Task: estimate the r2SCAN result for the Ca5Mg4Y(110) surface in P4/mmm (film 10.9 angstroms in thickness).
Answer: mean nearest-neighbour distance 3.309 Å, slab thickness between the outermost nuclei 9.081 Å and minimum atomic pair distance r_min 3.243 Å

Q: What does r2SCAN+D3(BJ) give for a two-dimensional (2D) nanosheet of Hf2TaSe6 in C2/m (1-layer slab)?
A: The mean nearest-neighbour distance is 2.627 Å, the out-of-plane distance between the outermost atoms is 3.196 Å, the a-axis length is 3.659 Å and the lattice constant b is 19.06 Å.

Q: What does r2SCAN give for the (11-20) surface of BaCaIrGa in R3m (4.3 Å film)?
A: The mean nearest-neighbour distance is 2.664 Å, the slab thickness between the outermost nuclei is 2.998 Å and the minimum atomic pair distance r_min is 2.412 Å.